r2SCAN with HSE06 band edges predicts that B on Si's site in orthorhombic Sr2Si (space group Pnma) (in the growth that favours it most) has a formation energy with Fermi level in mid gap of 2.15 eV.